Calculated properties

## In-Ga-O in the amorphous phase (In:Ga at. ratio 1:2), O atom (neighbours Ga at 1.84 Å (which has 5 O), Ga at 1.90 Å (4 O), In at 2.23 Å (3 O); 3.61 Å from the defect) at an O vacancy holding one H (charge 0; as H on metal; the missing O was bonded to 1 In and 3 Ga; nearest metals Ga at 2.1 Å, In at 2.1 Å, Ga at 2.3 Å, Ga at 2.4 Å and Ga at 3.3 Å)
HSE06 on r2SCAN geometries results
remark: a learned potential made the glass; this form is never the stable one in HSE06
local s spin magnetization inside the PAW sphere: 0.008 electrons
p component of the local spin magnetization in the PAW sphere: 0.041 electrons

## amorphous In-Ga-Zn-O (In:Ga:Zn = 5:1:6), Zn atom (neighbours O at 1.98, 2.03, 2.08, 2.15 and 2.49 Å; nearest metal Zn at 2.91 Å; 3.92 Å from the defect) at an O vacancy (charge +1; the missing O was bonded to 1 In, 1 Ga and 2 Zn; nearest metals Ga at 1.6 Å, In at 2.1 Å, Zn at 2.2 Å, Zn at 2.9 Å and Zn at 2.9 Å)
LAK on r2SCAN geometries results
remark: a learned potential made the glass; it may ionize in a larger cell; this form is never the stable one in HSE06
local s spin magnetization inside the PAW sphere: 0.003 electrons
p component of the local spin magnetization in the PAW sphere: 0.003 electrons
net spin of d character in the atom's projector augmented-wave sphere: 0.003 electrons

## amorphous In-Zn oxide (In:Zn = 1:5), Zn atom (neighbours O at 1.91, 1.92 and 1.95 Å; nearest metal Zn at 2.69 Å; 2.02 Å from the defect) at an O vacancy (charge +1; the missing O was bonded to 1 In and 4 Zn; nearest metals Zn at 2.0 Å, Zn at 2.0 Å, Zn at 2.0 Å, In at 2.5 Å and Zn at 2.7 Å)
LAK on r2SCAN geometries results
remark: a learned potential made the glass; it may ionize in a larger cell; this form is never the stable one in HSE06
local s spin magnetization inside the PAW sphere: 0.026 electrons
p component of the local spin magnetization in the PAW sphere: 0.038 electrons
net spin of d character in the atom's projector augmented-wave sphere: 0.006 electrons

## InGaZnO$_4$ in a low-density amorphous state at 4.75 g/cm³, Zn atom (neighbours O at 1.90, 1.94, 2.03 and 2.04 Å; nearest metal In at 2.87 Å; 4.36 Å from the defect) at an O vacancy holding two H (charge +1; as two H on metals; the missing O was bonded to 2 In and 1 Ga; nearest metals Ga at 1.7 Å, In at 2.0 Å, In at 2.4 Å, Ga at 3.3 Å and Zn at 3.9 Å)
r2SCAN results
remark: a learned potential made the glass; the structure isn't a minimum in HSE06; this form is never the stable one in HSE06
local s spin magnetization inside the PAW sphere: 0.003 electrons
p component of the local spin magnetization in the PAW sphere: 0.004 electrons
net spin of d character in the atom's projector augmented-wave sphere: 0.002 electrons

## In-Ga-O in the amorphous phase (In:Ga at. ratio 1:5), Ga atom (neighbours O at 1.88, 1.89, 1.93 and 1.94 Å; H at 1.96 Å; nearest metal Ga at 2.93 Å; 1.96 Å from the defect) at an O vacancy holding two H (charge +1; as H2; the missing O was bonded to 3 Ga; nearest metals Ga at 2.2 Å, Ga at 2.2 Å, Ga at 2.5 Å, In at 3.5 Å and Ga at 3.7 Å)
LAK on r2SCAN geometries results
remark: a learned potential made the glass; it may ionize in a larger cell; this form is never the stable one in HSE06
local s spin magnetization inside the PAW sphere: 0.047 electrons
p component of the local spin magnetization in the PAW sphere: 0.046 electrons
net spin of d character in the atom's projector augmented-wave sphere: 0.015 electrons

## amorphous In-Ga-Zn oxide (In:Ga:Zn = 1:3:6), Zn atom (neighbours O at 1.93, 1.95, 1.99 and 2.03 Å; nearest metal Zn at 2.75 Å; 4.84 Å from the defect) at an O vacancy (charge +1; the missing O was bonded to 4 Zn; nearest metals Zn at 1.9 Å, Zn at 2.0 Å, Zn at 2.8 Å, Zn at 2.9 Å and Zn at 3.2 Å)
LAK on r2SCAN geometries results
remark: a learned potential made the glass; this form is never the stable one in HSE06
local s spin magnetization inside the PAW sphere: 0.002 electrons
p component of the local spin magnetization in the PAW sphere: 0.002 electrons
net spin of d character in the atom's projector augmented-wave sphere: 0.001 electrons

## amorphous In-Ga-Zn-O (In:Ga:Zn = 1:1:4), Ga atom (neighbours O at 1.82, 1.84 and 1.92 Å; nearest metal Zn at 2.62 Å; 2.21 Å from the defect) with the most spin in its sphere at an O vacancy holding one H (charge 0; as H on metal; the missing O was bonded to 2 Ga and 2 Zn; nearest metals Zn at 1.4 Å, Ga at 1.9 Å, Ga at 2.3 Å, Zn at 2.6 Å and Zn at 3.0 Å)
LAK on r2SCAN geometries results
remark: a learned potential made the glass; this form is never the stable one in HSE06
local s spin magnetization inside the PAW sphere: 0.065 electrons
p component of the local spin magnetization in the PAW sphere: 0.088 electrons
net spin of d character in the atom's projector augmented-wave sphere: 0.013 electrons

## amorphous In-Ga-Zn-O (In:Ga:Zn = 1:4:1), Ga atom (neighbours O at 1.83, 1.85, 1.88 and 1.89 Å; nearest metal Ga at 3.02 Å; 4.37 Å from the defect) at an O vacancy holding one H (charge 0; as H on metal; the missing O was bonded to 2 Ga and 1 Zn; nearest metals Ga at 1.8 Å, Ga at 2.0 Å, Zn at 2.1 Å, Ga at 2.9 Å and Ga at 3.6 Å)
LAK on r2SCAN geometries results
remark: a learned potential made the glass; it may ionize in a larger cell; this form is never the stable one in HSE06
local s spin magnetization inside the PAW sphere: 0.011 electrons
p component of the local spin magnetization in the PAW sphere: 0.006 electrons
net spin of d character in the atom's projector augmented-wave sphere: 0.001 electrons

## Ga-Zn-O in the amorphous phase (Ga:Zn at. ratio 1:2), Zn atom (neighbours O at 1.88, 1.91 and 1.92 Å; nearest metal Zn at 2.79 Å; 2.1 Å from the defect) at an O vacancy (charge +1; the missing O was bonded to 1 Ga and 3 Zn; nearest metals Zn at 2.0 Å, Zn at 2.1 Å, Zn at 2.3 Å, Zn at 3.0 Å and Ga at 3.0 Å)
HSE06 on r2SCAN geometries results
remark: a learned potential made the glass; this form is never the stable one in HSE06
local s spin magnetization inside the PAW sphere: 0.014 electrons
p component of the local spin magnetization in the PAW sphere: 0.030 electrons
net spin of d character in the atom's projector augmented-wave sphere: 0.019 electrons

## amorphous In-Zn oxide (In:Zn = 1:3), Zn atom (neighbours O at 1.95, 1.98 and 2.01 Å; nearest metal Zn at 2.88 Å; 1.91 Å from the defect) with the most spin in its sphere at an O vacancy (charge +1; the missing O was bonded to 4 Zn; nearest metals Zn at 1.9 Å, Zn at 2.1 Å, Zn at 2.3 Å, Zn at 2.4 Å and Zn at 3.4 Å)
HSE06 on r2SCAN geometries results
remark: a learned potential made the glass; the structure isn't a minimum in HSE06; it may ionize in a larger cell; this form is never the stable one in HSE06
local s spin magnetization inside the PAW sphere: 0.063 electrons
p component of the local spin magnetization in the PAW sphere: 0.050 electrons
net spin of d character in the atom's projector augmented-wave sphere: -0.002 electrons

## Ga-Zn-O in the amorphous phase (Ga:Zn at. ratio 2:1), Ga atom (neighbours O at 1.83, 1.84, 1.84 and 1.90 Å; nearest metal Zn at 3.00 Å; 4.76 Å from the defect) at an O vacancy (charge +1; the missing O was bonded to 2 Ga and 1 Zn; nearest metals Ga at 1.8 Å, Zn at 2.4 Å, Ga at 3.0 Å, Ga at 3.1 Å and Ga at 3.2 Å)
r2SCAN results
remark: a learned potential made the glass; this form is never the stable one in HSE06
local s spin magnetization inside the PAW sphere: 0.004 electrons
p component of the local spin magnetization in the PAW sphere: 0.003 electrons
net spin of d character in the atom's projector augmented-wave sphere: 0.001 electrons

## amorphous Ga$_2$O$_3$, Ga atom (neighbours O at 1.88, 1.89, 1.94, 1.95 and 1.99 Å; nearest metal Ga at 2.90 Å; 2.34 Å from the defect) at interstitial H (charge 0; as H on metal; nearest metals Ga at 1.8 Å, Ga at 2.3 Å, Ga at 2.7 Å, Ga at 3.0 Å and Ga at 3.0 Å)
HSE06 on r2SCAN geometries results
remark: a learned potential made the glass; this form is never the stable one in HSE06
local s spin magnetization inside the PAW sphere: -0.002 electrons
p component of the local spin magnetization in the PAW sphere: 0.000 electrons
net spin of d character in the atom's projector augmented-wave sphere: 0.004 electrons

## amorphous In-Ga-Zn-O (In:Ga:Zn = 2:1:2), In atom (neighbours O at 2.08, 2.09, 2.10 and 2.10 Å; nearest metal Zn at 3.19 Å; 4.7 Å from the defect) at an O vacancy (charge +1; the missing O was bonded to 1 In, 1 Ga and 1 Zn; nearest metals Ga at 1.7 Å, Zn at 2.0 Å, In at 2.1 Å, In at 3.3 Å and Zn at 3.4 Å)
LAK on r2SCAN geometries results
remark: a learned potential made the glass; the structure isn't a minimum in HSE06; this form is never the stable one in HSE06
local s spin magnetization inside the PAW sphere: 0.002 electrons
p component of the local spin magnetization in the PAW sphere: 0.001 electrons
net spin of d character in the atom's projector augmented-wave sphere: 0.001 electrons

## amorphous In-Zn oxide (In:Zn = 1:2), Zn atom (neighbours O at 1.86 and 1.89 Å; nearest metal In at 3.01 Å; 1.89 Å from the defect) at an O vacancy (charge +1; the missing O was bonded to 1 In and 3 Zn; nearest metals Zn at 1.9 Å, Zn at 2.5 Å, In at 2.5 Å, Zn at 2.7 Å and Zn at 3.0 Å)
r2SCAN results
remark: a learned potential made the glass; this form is never the stable one in HSE06
local s spin magnetization inside the PAW sphere: 0.056 electrons
p component of the local spin magnetization in the PAW sphere: 0.049 electrons
net spin of d character in the atom's projector augmented-wave sphere: 0.009 electrons

## amorphous In-Ga-Zn-O (In:Ga:Zn = 1:3:2), Ga atom (neighbours O at 1.85, 1.88, 1.90, 2.00 and 2.25 Å; nearest metal Zn at 2.88 Å; 3.88 Å from the defect) at an O vacancy (charge +1; the missing O was bonded to 3 Ga; nearest metals Ga at 1.7 Å, Ga at 1.9 Å, Ga at 2.2 Å, Ga at 3.4 Å and Ga at 3.5 Å)
HSE06 on r2SCAN geometries results
remark: a learned potential made the glass; this form is never the stable one in HSE06
local s spin magnetization inside the PAW sphere: 0.001 electrons
p component of the local spin magnetization in the PAW sphere: 0.001 electrons
net spin of d character in the atom's projector augmented-wave sphere: 0.000 electrons

## Ga-Zn-O in the amorphous phase (Ga:Zn at. ratio 1:1), O atom (neighbours Ga at 1.85 Å (which has 3 O), Ga at 1.89 Å (4 O), Zn at 1.93 Å (4 O); 3.13 Å from the defect) at an O vacancy (charge +1; the missing O was bonded to 2 Ga and 1 Zn; nearest metals Ga at 1.9 Å, Ga at 1.9 Å, Ga at 3.5 Å, Ga at 3.6 Å and Zn at 3.6 Å)
r2SCAN results
remark: a learned potential made the glass; the structure isn't a minimum in HSE06; this form is never the stable one in HSE06
local s spin magnetization inside the PAW sphere: 0.005 electrons
p component of the local spin magnetization in the PAW sphere: 0.059 electrons

## amorphous In-Ga-Zn-O (In:Ga:Zn = 1:1:2), H atom (neighbours Zn at 1.80 Å (which has 3 O), Zn at 1.83 Å (4 O); nearest O at 2.32 and 2.42 Å) with the most spin in its sphere at interstitial H (charge 0; as H on metal; nearest metals Zn at 1.8 Å, Zn at 1.8 Å, Ga at 2.5 Å, Zn at 2.9 Å and Zn at 3.0 Å)
HSE06 on r2SCAN geometries results
remark: a learned potential made the glass; the structure isn't a minimum in HSE06; this form is never the stable one in HSE06
local s spin magnetization inside the PAW sphere: 0.236 electrons

## Ga-Zn-O in the amorphous phase (Ga:Zn at. ratio 1:5), Ga atom (neighbours O at 1.83, 1.86, 1.86 and 1.89 Å; nearest metal Zn at 2.91 Å; 5.05 Å from the defect) at an O vacancy (charge +1; the missing O was bonded to 4 Zn; nearest metals Zn at 1.8 Å, Zn at 2.3 Å, Zn at 2.5 Å, Zn at 2.7 Å and Zn at 3.1 Å)
r2SCAN results
remark: a learned potential made the glass; it may ionize in a larger cell; this form is never the stable one in HSE06
local s spin magnetization inside the PAW sphere: 0.005 electrons
p component of the local spin magnetization in the PAW sphere: 0.004 electrons
net spin of d character in the atom's projector augmented-wave sphere: 0.001 electrons

## amorphous In-Ga-Zn-O (In:Ga:Zn = 3:2:1), In atom (neighbours O at 2.04, 2.06, 2.07 and 2.07 Å; nearest metal Ga at 3.27 Å; 5.02 Å from the defect) at an O vacancy (charge +1; the missing O was bonded to 1 In, 1 Ga and 1 Zn; nearest metals Ga at 1.9 Å, Zn at 2.5 Å, In at 2.6 Å, In at 3.1 Å and Ga at 3.4 Å)
r2SCAN results
remark: a learned potential made the glass; it may ionize in a larger cell; this form is never the stable one in HSE06
local s spin magnetization inside the PAW sphere: 0.006 electrons
p component of the local spin magnetization in the PAW sphere: 0.002 electrons
net spin of d character in the atom's projector augmented-wave sphere: 0.001 electrons

## In-Zn-O in the amorphous phase (In:Zn at. ratio 2:1), O atom (neighbours In at 2.10 Å (which has 6 O), In at 2.18 Å (6 O), In at 2.23 Å (6 O); 2.8 Å from the defect) at an O vacancy (charge +1; the missing O was bonded to 3 In; nearest metals In at 2.0 Å, In at 2.1 Å, In at 2.9 Å, In at 3.2 Å and In at 3.7 Å)
r2SCAN results
remark: a learned potential made the glass; it may ionize in a larger cell; this form is never the stable one in HSE06
local s spin magnetization inside the PAW sphere: 0.007 electrons
p component of the local spin magnetization in the PAW sphere: 0.030 electrons

## amorphous In-Ga-Zn-O (In:Ga:Zn = 3:1:1), In atom (neighbours O at 2.06, 2.09, 2.11, 2.13 and 2.16 Å; nearest metal In at 3.20 Å; 2.17 Å from the defect) at an O vacancy (charge +1; the missing O was bonded to 2 In, 1 Ga and 1 Zn; nearest metals Ga at 1.6 Å, In at 2.2 Å, In at 2.3 Å, Zn at 2.6 Å and Ga at 3.2 Å)
r2SCAN results
remark: a learned potential made the glass; the structure isn't a minimum in HSE06; it may ionize in a larger cell; this form is never the stable one in HSE06
local s spin magnetization inside the PAW sphere: 0.003 electrons
p component of the local spin magnetization in the PAW sphere: 0.001 electrons
net spin of d character in the atom's projector augmented-wave sphere: 0.002 electrons

## amorphous In-Ga-Zn-O (In:Ga:Zn = 1:2:1), In atom (neighbours O at 2.05, 2.14, 2.15, 2.18 and 2.35 Å; nearest metal Zn at 2.98 Å; 7.22 Å from the defect) at an O vacancy holding one H (charge 0; as H on metal; the missing O was bonded to 1 In, 1 Ga and 1 Zn; nearest metals In at 2.0 Å, Zn at 2.1 Å, Ga at 2.5 Å, Ga at 3.2 Å and Zn at 3.5 Å)
HSE06 on r2SCAN geometries results
remark: a learned potential made the glass; this form is never the stable one in HSE06
local s spin magnetization inside the PAW sphere: 0.001 electrons
p component of the local spin magnetization in the PAW sphere: 0.001 electrons
net spin of d character in the atom's projector augmented-wave sphere: 0.000 electrons

## amorphous In-Ga-Zn oxide (In:Ga:Zn = 5:1:3), In atom (neighbours O at 2.07, 2.09, 2.12, 2.17 and 2.35 Å; nearest metal Zn at 2.95 Å; 4.14 Å from the defect) at an O vacancy (charge +1; the missing O was bonded to 4 In; nearest metals In at 1.9 Å, In at 2.1 Å, In at 2.1 Å, In at 2.5 Å and Zn at 3.2 Å)
LAK on r2SCAN geometries results
remark: a learned potential made the glass; the structure isn't a minimum in HSE06; it may ionize in a larger cell; this form is never the stable one in HSE06
local s spin magnetization inside the PAW sphere: 0.003 electrons
p component of the local spin magnetization in the PAW sphere: 0.002 electrons
net spin of d character in the atom's projector augmented-wave sphere: 0.001 electrons

## amorphous In-Ga-Zn oxide (In:Ga:Zn = 3:1:2), In atom (neighbours O at 2.05, 2.08, 2.14, 2.17 and 2.19 Å; nearest metal In at 3.36 Å; 5.17 Å from the defect) at an O vacancy (charge +1; the missing O was bonded to 1 In, 1 Ga and 2 Zn; nearest metals Ga at 1.8 Å, In at 2.0 Å, Zn at 2.6 Å, Zn at 2.8 Å and Zn at 2.9 Å)
HSE06 on r2SCAN geometries results
remark: a learned potential made the glass; the structure isn't a minimum in HSE06; this form is never the stable one in HSE06
local s spin magnetization inside the PAW sphere: 0.002 electrons
p component of the local spin magnetization in the PAW sphere: 0.002 electrons
net spin of d character in the atom's projector augmented-wave sphere: 0.001 electrons

## amorphous In-Ga oxide (In:Ga = 3:1), In atom (neighbours O at 2.11, 2.19, 2.20, 2.22 and 2.40 Å; nearest metal In at 3.06 Å; 2.1 Å from the defect) with the most spin in its sphere at an O vacancy (charge +1; the missing O was bonded to 3 In and 1 Ga; nearest metals In at 2.1 Å, In at 2.1 Å, Ga at 2.4 Å, In at 2.6 Å and In at 3.6 Å)
r2SCAN results
remark: a learned potential made the glass; it may ionize in a larger cell; this form is never the stable one in HSE06
local s spin magnetization inside the PAW sphere: 0.075 electrons
p component of the local spin magnetization in the PAW sphere: 0.050 electrons
net spin of d character in the atom's projector augmented-wave sphere: 0.008 electrons

## amorphous In-Ga-Zn oxide (In:Ga:Zn = 2:3:1), In atom (neighbours O at 2.08, 2.09, 2.11, 2.16 and 2.17 Å; nearest metal Ga at 3.10 Å; 4.34 Å from the defect) at an O vacancy (charge +1; the missing O was bonded to 2 In and 1 Ga; nearest metals Ga at 1.8 Å, In at 2.5 Å, In at 2.5 Å, Zn at 2.9 Å and Ga at 3.0 Å)
LAK on r2SCAN geometries results
remark: a learned potential made the glass; it may ionize in a larger cell; this form is never the stable one in HSE06
local s spin magnetization inside the PAW sphere: 0.004 electrons
p component of the local spin magnetization in the PAW sphere: 0.001 electrons
net spin of d character in the atom's projector augmented-wave sphere: 0.000 electrons